Calculations on non-crystalline ZnInOx (Zn:In = 62:38) with r²SCAN with HSE06's shift (remark: a learned potential made the glass) yield a refractive index at 633 nm of 2.156.

With r²SCAN with HSE06's shift, we obtain for amorphous Zn74W20In6 oxide (remark: a learned potential made the glass) a refractive index at 633 nm of 1.986.

Calculations on non-crystalline Zn0.8Ga0.2O1.1 with r²SCAN with HSE06's shift (remark: a learned potential made the glass) yield a refractive index at 633 nm of 2.019.

Calculations on non-crystalline Si-N-C (31 at.% N and 14 at.% C, balance Si, 2.762 g/cm3) with r²SCAN with HSE06's shift (remark: a learned potential made the glass; this method failed a lab check: refractive index) yield a refractive index at 633 nm of 2.899.

Calculations on non-crystalline silicon-carbon-nitrogen-hydrogen (20 at.% Si, 15 at.% C, 15 at.% N and 50 at.% H, 1.831 g/cm3) with r²SCAN with HSE06's shift (remark: a learned potential made the glass; this method failed a lab check: refractive index) yield a refractive index at 633 nm of 1.853.

Calculations on non-crystalline silicon-carbon-nitrogen-hydrogen (25 at.% Si, 8 at.% C, 27 at.% N and 40 at.% H, 2.285 g/cm3) with r²SCAN with HSE06's shift (remark: a learned potential made the glass; this method failed a lab check: refractive index) yield a refractive index at 633 nm of 1.993.

Calculations on non-crystalline indium gallium oxide (Ga/(In+Ga) = 0.4) with r²SCAN with HSE06's shift (remark: a learned potential made the glass) yield a refractive index at 633 nm of 2.058.

Calculations on non-crystalline InZnOx (In:Zn = 90:10) with r²SCAN with HSE06's shift (remark: a learned potential made the glass) yield a refractive index at 633 nm of 2.132.

Calculations on amorphous Zn65Ge25Ga10 oxide with r²SCAN with HSE06's shift (remark: a learned potential made the glass) yield a refractive index at 633 nm of 1.922.

Calculations on non-crystalline C-B-N (30 at.% B and 30 at.% N, balance C, 3.336 g/cm3) with r²SCAN with HSE06's shift (remark: a learned potential made the glass; this method failed a lab check: refractive index) yield a refractive index at 633 nm of 2.435.

Calculations on amorphous Si80La20 oxynitride with 20% N with r²SCAN with HSE06's shift (remark: a learned potential made the glass) yield a refractive index at 633 nm of 1.726.

With r²SCAN with HSE06's shift, we obtain for non-crystalline Si0.67La0.19Al0.14O1.84 (remark: a learned potential made the glass) a refractive index at 633 nm of 1.603.

Calculations on non-crystalline silicon lanthanum oxynitride (La/(Si+La) = 0.24, N/(N+O) = 0.25) with r²SCAN with HSE06's shift (remark: a learned potential made the glass) yield a refractive index at 633 nm of 1.808.

Calculations on non-crystalline boron-nitrogen-hydrogen (46 at.% B, 46 at.% N and 8 at.% H, 2.595 g/cm3) with r²SCAN with HSE06's shift (remark: a learned potential made the glass; this method failed a lab check: refractive index) yield a refractive index at 633 nm of 2.126.

With r²SCAN with HSE06's shift, we obtain for amorphous Zn77In13Si10 oxide (remark: a learned potential made the glass) a refractive index at 633 nm of 1.975.

Calculations on non-crystalline Zn0.54Ge0.3Si0.1Ga0.06O1.43 with r²SCAN with HSE06's shift (remark: a learned potential made the glass) yield a refractive index at 633 nm of 1.839.